{"formula": "SiSn", "sg": "Pmma", "case": "+1.2% biaxial strain in the (001) plane", "xc": "r2SCAN meta-GGA", "E(ε) − E(0) [meV atom⁻¹]": 2.575, "mean in-plane normal stress in the tension-positive convention [GPa]": 1.269}
{"formula": "NaZnAsO4", "sg": "#82", "case": "+2% uniaxial strain along [100]", "xc": "SevenNet-l3i5 (machine-learned potential)", "E(ε) − E(0) [meV atom⁻¹]": 0.694, "uniaxial stress (+ tensile, − compressive) [GPa]": 0.739}
{"formula": "NbPtGa", "sg": "#216", "case": "-1% uniaxial strain along [001]", "xc": "DFT-LDA", "E(ε) − E(0) [meV atom⁻¹]": 0.827, "uniaxial stress (+ tensile, − compressive) [GPa]": -1.466}
{"formula": "beta-cristobalite SiO2", "sg": "#122", "case": "+3% uniaxial strain along [100]", "xc": "non-SCC DFTB (tight binding)", "E(ε) − E(0) [meV atom⁻¹]": 2.420, "uniaxial stress (+ tensile, − compressive) [GPa]": 1.861}